DFT results

r²SCAN+rVV10 gives Ti-substituted HfO2 with the tetragonal P42/nmc structure and an Ti cation fraction of 6.25% (clamped to the polar phase's (111) plane at -1% biaxial strain, in its own lowest orientation, one quasi-random Hf30Ti2O64 cell) (remark: not checked against measurements; the tetragonal cell is distorted, and is tetragonal only on average) a smallest pseudocubic lattice constant of 5.051 Å, a b_pc (a_pc ≤ b_pc ≤ c_pc) of 5.052 Å and a maximum pseudocubic lattice parameter of 5.192 Å.

ωB97M-V/SMD//B3LYP-D4 predicts that acid hydrolysis of the Si–O bond in Si(OH)3-OTi(OH)3 (titanium silicate cluster model) with H3O⁺ in aqueous solution (3 further explicit waters, etchant at 1 mol/L, associative path) (remark: this method missed its lab check; the metal has fewer neighbors than in many solids, so may react far more easily than its film; the metal may hold too few waters; forms with a further bridge, which can be much lower, were left out) has an activation free energy at 25 °C (largest rise from the reactants or any earlier minimum) of 65.5 kJ/mol and a log10 of the pseudo-first-order Eyring rate constant per bond in s⁻¹ at 25 °C and 1 mol/L etchant of 1.3.